At the r²SCAN level, Mg2AgGa7 in P-4m2 shows an unscreened Drude plasma energy of 5.97 eV, a lowest unscreened intraband plasma energy over electric-field directions of 3.83 eV, a ħω of the lowest plasmon of 13.54 eV, a negative of the ratio of the real to the imaginary part of the permittivity at 633 nm of 0.28, an αs (opaque sample) of 29 % and a daylight transmittance of a 10 nm film of 11 %.
According to r²SCAN, BLaSi2Tc2 in P4/mmm has an imaginary part of the interband dielectric function at 3 eV of 11 and an imaginary part of the interband dielectric function at 5 eV of 12.